DFT results

We ran r2SCAN+rVV10 with independent particles and HSE06's gap, where absorption reaches 1 per μm on LiVS2 (space group P63/mmc) (remark: by direct transitions alone, 0.05 eV above the indirect gap) and found that its absorption onset (α = 1 μm⁻¹) is 1.64 eV.
When Tl3TaTe4 (space group I-43m) is calculated with an independent-particle absorption spectrum (r2SCAN+rVV10, shifted to HSE06's gap) (remark: by direct transitions alone, 0.24 eV above the indirect gap), the absorption onset (α = 1 μm⁻¹) is 2.19 eV.
When Lu2Sn4O7 (space group #4) is calculated with r2SCAN with independent particles and HSE06's gap, where absorption reaches 1 per μm (remark: by direct transitions alone, 0.08 eV above the indirect gap), the absorption onset (α = 1 μm⁻¹) is 2.68 eV.
When KCuFe(PO4)2 (space group P21/c) is calculated with r2SCAN+U with independent particles and r2SCAN+U's gap, where absorption reaches 1 per μm (remark: by direct transitions alone, 0.04 eV above the indirect gap), the absorption onset (α = 1 μm⁻¹) is 1.74 eV.
We ran r2SCAN with independent particles and HSE06's gap, where absorption reaches 1 per μm on Mo2O5Cl2 (space group Cmc21) and found that its absorption onset (α = 1 μm⁻¹) is 3.35 eV.
We ran r2SCAN+U with independent particles and r2SCAN+U's gap, where absorption reaches 1 per μm on Ba2CuTaO6 (space group #225) (remark: by direct transitions alone, 0.14 eV above the indirect gap) and found that its absorption onset (α = 1 μm⁻¹) is 1.04 eV.
We ran an independent-particle absorption spectrum (r2SCAN+rVV10, shifted to HSE06's gap) on digallium pentatelluride (space group #12) (remark: by direct transitions alone, 0.44 eV above the indirect gap) and found that its absorption onset (α = 1 μm⁻¹) is 1.25 eV.
When TaW2ReS8 (space group #38) is calculated with r2SCAN with independent particles and HSE06's gap, where absorption reaches 1 per μm (remark: by direct transitions alone, 0.77 eV above the indirect gap), the absorption onset (α = 1 μm⁻¹) is 2.27 eV.
We ran r2SCAN+U with independent particles and r2SCAN+U's gap, where absorption reaches 1 per μm on Sm2CuFeO6 (space group #14) (remark: by direct transitions alone, 0.23 eV above the indirect gap) and found that its absorption onset (α = 1 μm⁻¹) is 0.92 eV.
We ran r2SCAN+rVV10 with independent particles and G0W0's gap, where absorption reaches 1 per μm on distorted perovskite strontium hafnium sulfide (gap: G0W0, wavelength: 248, thickness: 500) and found that its absorption onset (α = 1 μm⁻¹) is 2.72 eV.
We ran r2SCAN with independent particles and HSE06's gap, where absorption reaches 1 per μm on LaTcO5 (space group #141) (remark: by direct transitions alone, 0.11 eV above the indirect gap) and found that its absorption onset (α = 1 μm⁻¹) is 3.22 eV.
When tungsten telluride (space group #194) is calculated with r2SCAN with independent particles and HSE06's gap, where absorption reaches 1 per μm (remark: by direct transitions alone, 0.52 eV above the indirect gap), the absorption onset (α = 1 μm⁻¹) is 1.49 eV.
We ran r2SCAN with independent particles and HSE06's gap, where absorption reaches 1 per μm on GaAlTe3 (space group #36) (gap: HSE06, wavelength: 589, thickness: 500) (remark: 1.05 eV above the gap) and found that its absorption onset (α = 1 μm⁻¹) is 1.69 eV.
We ran r2SCAN with independent particles and HSE06's gap, where absorption reaches 1 per μm on calcium peroxide (space group #15) (gap: HSE06, wavelength: 589, thickness: 500) and found that its absorption onset (α = 1 μm⁻¹) is 5.49 eV.
We ran r2SCAN with independent particles and HSE06's gap, where absorption reaches 1 per μm on β-GaSe (space group P63/mmc) (remark: by direct transitions alone, 0.30 eV above the indirect gap) and found that its absorption onset (α = 1 μm⁻¹) is 2.06 eV.
We ran r2SCAN with independent particles and HSE06's gap, where absorption reaches 1 per μm on tungsten disulphide (space group #190) (remark: by direct transitions alone, 0.91 eV above the indirect gap) and found that its absorption onset (α = 1 μm⁻¹) is 2.55 eV.
When GeSeS (space group Pmmn) is calculated with r2SCAN+D4 with independent particles and HSE06's gap, where absorption reaches 1 per μm (remark: by direct transitions alone, 0.73 eV above the indirect gap), the absorption onset (α = 1 μm⁻¹) is 1.77 eV.
We ran r2SCAN with independent particles and HSE06's gap, where absorption reaches 1 per μm on LiLaGaNbN4 (space group #144) (remark: by direct transitions alone, 0.36 eV above the indirect gap) and found that its absorption onset (α = 1 μm⁻¹) is 3.85 eV.
We ran r2SCAN with independent particles and HSE06's gap, where absorption reaches 1 per μm on 4H-GaN (space group P63mc) and found that its absorption onset (α = 1 μm⁻¹) is 3.12 eV.
We ran r2SCAN+rVV10 with independent particles and HSE06's gap, where absorption reaches 1 per μm on Mo16S31 (space group #160) (gap: HSE06, wavelength: 589, thickness: 500) (remark: by direct transitions alone, 0.10 eV above the indirect gap) and found that its absorption onset (α = 1 μm⁻¹) is 1.15 eV.
We ran r2SCAN with independent particles and HSE06's gap, where absorption reaches 1 per μm on GaAl2Sb3 (space group #9) and found that its absorption onset (α = 1 μm⁻¹) is 1.87 eV.
When Tl12GeO4(TeO3)4 (space group #217) is calculated with r2SCAN with independent particles and HSE06's gap, where absorption reaches 1 per μm, the absorption onset (α = 1 μm⁻¹) is 2.71 eV.
When Mg3Ga2Te4 (space group I41/amd) is calculated with r2SCAN+rVV10 with independent particles and HSE06's gap, where absorption reaches 1 per μm (remark: 0.57 eV above the gap), the absorption onset (α = 1 μm⁻¹) is 1.22 eV.
We ran r2SCAN+rVV10 with independent particles and HSE06's gap, where absorption reaches 1 per μm on Zn4Sn2SeS3Cl8 (space group P2/c) (remark: by direct transitions alone, 0.42 eV above the indirect gap) and found that its absorption onset (α = 1 μm⁻¹) is 2.72 eV.